Computed values

We ran DFT-r2SCAN on Tl2InTaS5 (Pnma) and found that its magnetic moment per atom is 0.00 μB per atom.

We ran r²SCAN+U on NaTlRhMo2O3(PO4)3 (Pmn21) and found that its magnetic moment per atom is 0.00 μB per atom.